First-principles data

gaseous SbCl3(py), name: trichloro(pyridine)antimony | G0W0@ωB97X-D3(BJ)//ωB97X-D3(BJ) (remark: not checked against measurements) | IE of occupied level 2, numbered from the top with degenerate levels merged 10.4 eV | IE of occupied level 3, numbered from the top with degenerate levels merged 10.7 eV | IE of occupied level 4, numbered from the top with degenerate levels merged 11.0 eV | IE of occupied level 5, numbered from the top with degenerate levels merged 11.1 eV | IE of occupied level 6, numbered from the top with degenerate levels merged 11.2 eV | IE of occupied level 7, numbered from the top with degenerate levels merged 11.7 eV
gaseous SbMe2(NHMe), name: dimethyl(methylamido)antimony | G0W0@ωB97X-D3(BJ)//ωB97X-D3(BJ) (remark: not checked against measurements) | IE of occupied level 2, numbered from the top with degenerate levels merged 8.9 eV | IE of occupied level 3, numbered from the top with degenerate levels merged 10.8 eV | IE of occupied level 4, numbered from the top with degenerate levels merged 11.7 eV | IE of occupied level 5, numbered from the top with degenerate levels merged 13.7 eV | IE of occupied level 6, numbered from the top with degenerate levels merged 13.9 eV | IE of occupied level 7, numbered from the top with degenerate levels merged 14.3 eV